ZnO, copper substitutional on zinc (CuZn), charge +1, 2 unpaired electrons, no free-carrier scattering, 1e20 defects/cm³ / r²SCAN + T-matrix and Boltzmann transport (remark: this method missed its lab check on dopants that give free carriers; the defect's scattering is probably a little low; leaves out scattering by the defect's spin or reorientation; the change in the bonds probably reaches beyond the atoms calculated; sensitive to a small gap between the defect's levels) / average phonon-defect scattering rate at 1.5 THz due to force-constant changes only: 3.0 ns⁻¹ / average phonon-defect scattering rate at 2 THz due to force-constant changes only: 11 ns⁻¹ / average phonon-defect scattering rate at 3 THz due to force-constant changes only: 26 ns⁻¹ / average phonon-defect scattering rate at 4 THz due to force-constant changes only: 20 ns⁻¹
β-Ga2O3 in C2/m, Nb on Ga's site, octahedral Ga site, charge +1, 1 unpaired electron, no free-carrier scattering, 1e20 defects/cm³ / PBEsol (partly with r²SCAN force constants) + T-matrix and Boltzmann transport (remark: the same calculation in r2SCAN missed its lab check on dopants that give free carriers; the defect's scattering is probably a little low; leaves out scattering by the defect's spin or reorientation) / average phonon-defect scattering rate at 1.5 THz due to force-constant changes only: 0.60 ns⁻¹ / average phonon-defect scattering rate at 2 THz due to force-constant changes only: 3.8 ns⁻¹ / average phonon-defect scattering rate at 3 THz due to force-constant changes only: 42 ns⁻¹ / average phonon-defect scattering rate at 4 THz due to force-constant changes only: 38 ns⁻¹ / average phonon-defect scattering rate at 6 THz due to force-constant changes only: 31 ns⁻¹